First-principles data

Task: estimate the GGA-PBE result for a neutral As vacancy in CuPt-ordered Ga2PAs [R3m] (28-atom cell, from the pure elements).
Answer: formation enthalpy 2.12 eV

Q: What does GGA-PBEsol give for a neutral sulfur-on-tungsten antisite defect in a sheet of WS2 (tungsten disulphide) (cell size N_atoms = 36)?
A: The valence band maximum below the vacuum level is 5.30 eV.